PET-OMAD-S+D3(BJ) (machine-learned potential) run on ScBiSb2S3Te3 (Pm, no. 6) finished: K0 = 40 GPa
PET-OMat-S (machine-learned potential) run on YCu2As2 (P-3m1) finished: K0 = 89 GPa